Calculated properties

As in place of Si at the MoSi$_{2}$(110) (tetragonal) / TiN(111) (N-terminated) coincidence interface (1 solute per 0.71 nm², 4:9 surface unit cell match, twist angle 0.1°, TiN strain 0.9% and 0.6%) was studied in r2SCAN (remark: this method missed its lab check; an idealized interface, with no sites tried inside the TiN; the fracture surfaces are metastable), where its Rice-Wang change in the work of separation per solute atom (negative if embrittling) (solute on the MoSi2 fracture surface) equals -1.15 eV and its change in the work of separation per area (solute on the MoSi2 fracture surface) equals -0.26 J/m².
Within r2SCAN+rVV10, Si at the coherent Cu(111)/bilayer h-BN interface (1 solute per 0.66 nm², 1:1 surface unit cell match, twist angle 0°, BN strain 0.7% and 0.7%) (remark: the same calculation in r2SCAN missed its lab check; an idealized interface, with no sites tried inside the BN) is found to have a Rice-Wang change in the work of separation per solute atom (negative if embrittling) (solute on the Cu fracture surface) of -0.06 eV and a change in the work of separation per area (solute on the Cu fracture surface) of -0.01 J/m².
Y segregant at the O-terminated Cu(111)/SiO$_{2}$(0001) coincidence interface (SiO$_{2}$ as α-quartz) (1 solute per 0.66 nm², 4:1 surface unit cell match, twist angle 0°, SiO$_{2}$ strain 2.8% and 2.8%) was studied in RPBE (remark: the same calculation in r2SCAN missed its lab check; an idealized interface, with no sites tried inside the SiO2; may depend strongly on the coverage; the conductor would break within itself first; the bare oxygen-rich face may have a lower form), where its Rice-Wang change in the work of separation per solute atom (negative if embrittling) (solute on the Cu fracture surface) equals 3.20 eV.
zirconium impurity at the (11-24)[1-100] symmetric tilt boundary in hexagonal close-packed ruthenium (1 solute atom per 0.65 nm²) was studied in RPBE (remark: only its sign in r2SCAN was checked against measurements), where its Rice-Wang change in the work of separation per solute atom (negative if embrittling) (solute at its most stable site on either fracture surface) equals -0.63 eV.
Zr at the Σ13 (510)[001] symmetric tilt grain boundary in bcc Mo (1 solute atom per 0.76 nm²) was studied in PBEsol (remark: only its sign in r2SCAN was checked against measurements), where its Rice-Wang change in the work of separation per solute atom (negative if embrittling) (solute at its most stable site on either fracture surface) equals -0.06 eV.
Mo at the W(001)/TiN(001) coincidence interface (1 solute per 0.80 nm², 8:9 surface unit cell match, twist angle 45°, TiN strain -0.2% and -0.2%) was studied in RPBE (remark: the same calculation in r2SCAN missed its lab check; an idealized interface, with no sites tried inside the TiN), where its Rice-Wang change in the work of separation per solute atom (negative if embrittling) (solute on the TiN fracture surface) equals 4.45 eV.
Within RPBE, interfacial Pd at coincident Cu(111)/Ti(0001) (1 solute per 0.66 nm², 4:3 surface unit cell match, twist angle 30°, Ti strain -0.6% and -0.6%) (remark: the same calculation in r2SCAN missed its lab check; an idealized interface, with no sites tried inside the Ti; the conductor would break within itself first) is found to have a Rice-Wang change in the work of separation per solute atom (negative if embrittling) (solute on the Cu fracture surface) of 0.23 eV.
Within PBEsol, Zn at the Rh(111)/TaN(0001) coincidence interface with N-terminated WC-type TaN (1 solute per 1.00 nm², 16:13 surface unit cell match, twist angle 13.9°, TaN strain 1.5% and 1.5%) (remark: the same calculation in r2SCAN missed its lab check; an idealized interface, with no sites tried inside the TaN; the fracture surfaces are metastable) is found to have a Rice-Wang change in the work of separation per solute atom (negative if embrittling) (solute on the Rh fracture surface) of -0.19 eV.
Ru on the Ti site at the (113) twin boundary in C54 TiSi$_{2}$ (1 solute atom per 0.72 nm², axes chosen with a < b < c) was studied in r2SCAN (remark: not checked against measurements; the fracture surfaces are metastable), where its Rice-Wang change in the work of separation per solute atom (negative if embrittling) (solute at its most stable site on either fracture surface) equals 0.25 eV, its change in the work of separation per area (solute at its most stable site on either fracture surface) equals 0.06 J/m² and its free-surface segregation energy from a substitutional site in bulk TiSi2 (negative if bound) (solute at its most stable site on either fracture surface) equals -0.89 eV.
Within r2SCAN, S substituted on the Ni sublattice at the Si-terminated NiSi$_{2}$(111) ‖ Ta-terminated WC-type TaN(0001) coincidence interface (1 solute per 0.88 nm², 7:12 surface unit cell match, twist angle 10.9°, TaN strain -1% and -1%) (remark: this method missed its lab check; an idealized interface, with no sites tried inside the TaN; the host has moments that may be an artifact; the conductor would break within itself first) is found to have a Rice-Wang change in the work of separation per solute atom (negative if embrittling) (solute on the NiSi2 fracture surface) of -1.29 eV and a change in the work of separation per area (solute on the NiSi2 fracture surface) of -0.24 J/m².
Cu(Mg) Σ11 (332)/[1-10] symmetric tilt grain boundary, fcc Cu host with Mg at the boundary (1 solute atom per 1.20 nm²) was studied in RPBE (remark: only its sign in r2SCAN was checked against measurements), where its Rice-Wang change in the work of separation per solute atom (negative if embrittling) (solute left where the cleavage finds it) equals -0.02 eV.
Co on the Si site at the (114)[1-10] symmetric tilt grain boundary in C11b WSi$_{2}$ (1 solute atom per 0.82 nm²) was studied in r2SCAN (remark: not checked against measurements; may not be fully relaxed; the fracture surfaces are metastable), where its Rice-Wang change in the work of separation per solute atom (negative if embrittling) (solute left where the cleavage finds it) equals 1.74 eV, its change in the work of separation per area (solute left where the cleavage finds it) equals 0.34 J/m² and its free-surface segregation energy from a substitutional site in bulk WSi2 (negative if bound) (solute left where the cleavage finds it) equals -0.54 eV.
Al on the Mo site at the (103)[010] symmetric tilt grain boundary in C11b MoSi$_{2}$ (1 solute atom per 0.99 nm²) was studied in r2SCAN (remark: not checked against measurements), where its Rice-Wang change in the work of separation per solute atom (negative if embrittling) (solute at its most stable site on either fracture surface) equals -2.70 eV, its change in the work of separation per area (solute at its most stable site on either fracture surface) equals -0.44 J/m² and its free-surface segregation energy from a substitutional site in bulk MoSi2 (negative if bound) (solute at its most stable site on either fracture surface) equals -3.22 eV.
Within RPBE+D4, interstitial F at the coincidence interface of B20 CoSi(001) with two sheets of graphene (one solute atom per 0.77 nm², matched at 4:15 surface cells, rotated by 15°, graphene strained by 0.8% and -3%) (remark: the same calculation in r2SCAN missed its lab check; an idealized interface, with no sites tried inside the graphene; the interface was relaxed in a higher electronic state; the host has moments that may be an artifact) is found to have a Rice-Wang change in the work of separation per solute atom (negative if embrittling) (solute on the graphene fracture surface) of 2.08 eV.
Ru at the coincidence interface of Cu(111) with two sheets of 2H-MoS2 (1 solute per 1.04 nm², 19:12 surface unit cell match, twist angle 6.6°, MoS$_{2}$ strain -0.2% and -0.2%) was studied in RPBE+D4 (remark: the same calculation in r2SCAN missed its lab check; an idealized interface, with no sites tried inside the MoS2; includes a transfer of charge that parted faces wouldn't have), where its Rice-Wang change in the work of separation per solute atom (negative if embrittling) (solute on the MoS2 fracture surface) equals 3.08 eV.
carbon at the Σ5 (310)[001] symmetric tilt grain boundary in fcc gold (1 solute atom per 0.54 nm²) was studied in PBEsol (remark: only its sign in r2SCAN was checked against measurements; may depend strongly on the coverage), where its Rice-Wang change in the work of separation per solute atom (negative if embrittling) (solute at its most stable site on either fracture surface) equals -0.51 eV.
Within PBEsol, As at the coincidence interface of Cu(111) with Ru(0001) (one solute atom per 0.72 nm², matched at 13:12 surface cells, rotated by 16.1°, Ru strained by -2.7% and -2.7%) (remark: the same calculation in r2SCAN missed its lab check; an idealized interface, with no sites tried inside the Ru; the conductor would break within itself first) is found to have a Rice-Wang change in the work of separation per solute atom (negative if embrittling) (solute on the Ru fracture surface) of -1.47 eV.
Within PBEsol, Al at the coincidence boundary between Ru (0001) and 3C-SiC (111) terminated by Si (1 solute per 0.76 nm², 4:3 surface unit cell match, twist angle 30°, SiC strain 1.4% and 1.4%) (remark: the same calculation in r2SCAN missed its lab check; an idealized interface, with no sites tried inside the SiC; a lower, rearranged form on a fracture surface isn't counted) is found to have a Rice-Wang change in the work of separation per solute atom (negative if embrittling) (solute on the Ru fracture surface) of -0.57 eV.
Within rev-vdW-DF2, Al substituting for Ni at the coincidence interface of Pnma NiSi(010) with two sheets of graphene (a single solute atom per 1.13 nm², 4:21 in-plane cell ratio, misoriented by 12.6°, graphene strained 2.4%/1%) (remark: the same calculation in r2SCAN missed its lab check; an idealized interface, with no sites tried inside the graphene) is found to have a Rice-Wang change in the work of separation per solute atom (negative if embrittling) (solute on the graphene fracture surface) of 2.40 eV.
Within RPBE, interstitial carbon at the (101) twin boundary in NiSi (MnP structure type) (1 solute atom per 1.01 nm²) (remark: not checked against measurements; the fracture surfaces are metastable; may depend strongly on the coverage) is found to have a Rice-Wang change in the work of separation per solute atom (negative if embrittling) (solute at its most stable site on either fracture surface) of -1.02 eV.
Within PBEsol, Ti replacing Al at the coincidence-site interface joining the (110) face of NiAl to the N-terminated (000-1) face of wurtzite AlN (1 solute per 0.93 nm², 8:11 surface unit cell match, twist angle 12.4°, AlN strain 3.7% and -2.7%) (remark: the same calculation in r2SCAN missed its lab check; an idealized interface, with no sites tried inside the AlN; the conductor would break within itself first; includes a transfer of charge that parted faces wouldn't have) is found to have a Rice-Wang change in the work of separation per solute atom (negative if embrittling) (solute on the AlN fracture surface) of -3.38 eV.
W replacing Ti at the Ta-terminated WC-type TaN(0001)/C54 TiSi$_{2}$(001) coincidence interface (one solute atom per 1.38 nm², matched at 7:19 surface cells, rotated by 4.2°, TaN strained by -1.2% and -1.8%, with a the shortest axis and c the longest) was studied in RPBE (remark: the same calculation in r2SCAN missed its lab check; an idealized interface, with no sites tried inside the TaN; the conductor would break within itself first), where its Rice-Wang change in the work of separation per solute atom (negative if embrittling) (solute on the TiSi2 fracture surface) equals 0.22 eV.
Within PBEsol, Cu-on-Si substitution at the tetragonal-WSi$_{2}$(110)/3C-SiC(111) coincidence interface, Si-terminated on the SiC side (1 solute per 0.71 nm², 4:9 surface unit cell match, twist angle 0.2°, SiC strain -1.7% and -2.5%) (remark: the same calculation in r2SCAN missed its lab check; an idealized interface, with no sites tried inside the SiC; includes a transfer of charge that parted faces wouldn't have) is found to have a Rice-Wang change in the work of separation per solute atom (negative if embrittling) (solute on the SiC fracture surface) of 0.48 eV.
Within r2SCAN, Co at the coincidence boundary between Mo (110) and 3C-SiC (111) terminated by Si (1 solute per 0.84 nm², 6:5 surface unit cell match, twist angle 19.5°, SiC strain 2.3% and 0.2%) (remark: this method missed its lab check; an idealized interface, with no sites tried inside the SiC) is found to have a Rice-Wang change in the work of separation per solute atom (negative if embrittling) (solute on the Mo fracture surface) of -0.37 eV and a change in the work of separation per area (solute on the Mo fracture surface) of -0.07 J/m².